Cd₂Be₂SeTe₃ in Fmm2, No. 42 / PBEsol / lowest zone-centre optic mode frequency (negative when imaginary) 60.60 cm⁻¹ / directionally averaged lattice thermal conductivity κL at 300 K 6.999 W m-1 K-1 / isotropic average of the lattice thermal conductivity tensor at 300 K in the absence of isotopic disorder 7.235 W m-1 K-1 / one-third of the trace of the high-frequency dielectric tensor 8.101 / directionally averaged long-wavelength refractive index 2.846
Y₂LuLaO₆ in Pm, No. 6 / r2SCAN / lowest zone-centre optic mode frequency (negative when imaginary) 81.62 cm⁻¹ / one-third of the trace of the high-frequency dielectric tensor 4.242 / directionally averaged long-wavelength refractive index 2.060
ZnZr₂Ag₂ in I4/mmm, No. 139 / PET-MAD-S 1.6 (machine-learned potential) / lowest zone-centre optic mode frequency (negative when imaginary) 77.98 cm⁻¹
In4NP2Sb in P3m1 / PET-OMat-S (machine-learned potential) / lowest zone-centre optic mode frequency (negative when imaginary) 28.52 cm⁻¹